1. Ge5Si [Imm2, orthorhombic]: GGA-PBEsol computed minimum direct band gap 0.461 eV